1. orthorhombic B3 C3 W4 (space group No. 38), 1 + 1 superlattice: r2SCAN+SOC (remark: doubtful: it includes the strain energy of another functional's geometry) formation energy 0.34 eV atom⁻¹
2. hexagonal As2 Cu1 Zr2 (space group No. 194): AM05 (remark: doubtful: it includes the strain energy of another functional's geometry) formation energy -0.85 eV atom⁻¹